DFT results

reaction Ru(C2H5)Cp(CO)2* → Ru(C2H5)(CO)2* + (Cp)* on Ru(0001) precovered with 3.8 NH per nm², 1.59 nm² cell
functional: rev-vdW-DF2
remark: this method missed its lab check on clean surfaces' barriers; DFT didn't follow the whole path
activation energy from the adsorbed reactant: 0.59 eV
transition-state energy referenced to the vapor-phase reactant: -1.74 eV

reaction IrCp(CO)2* → IrCp(CO)* + CO* on Ir(211) precovered with 1.6 (Cp) per nm², 1.82 nm² cell
functional: RPBE//rev-vdW-DF2
activation energy from the adsorbed reactant: 0.00 eV
transition-state energy referenced to the vapor-phase reactant: -2.12 eV
difference in gas-referenced transition-state energy between the covered and clean surfaces (covered − clean): 0.49 eV

reaction Rh(acac)(cod)* → Rh(cyclo[CH2CH2CHCHCH2CHCHCH])(acac)* + H* on Rh(211) precovered with 4.5 Si per nm², 1.78 nm² cell, acac: acetylacetonate, cod: 1,5-cyclooctadiene
functional: r2SCAN+rVV10//rev-vdW-DF2
remark: the same calculation in rev-vdW-DF2 missed its lab check on clean surfaces' barriers; the slab's lower magnetic state isn't used
activation energy from the adsorbed reactant: 1.01 eV
transition-state energy referenced to the vapor-phase reactant: -3.01 eV